## Ag₂Pb₂BrCl₅ (No. 8)
HLE17 results
remark: doubtful
effective mass of electrons: 0.93 mₑ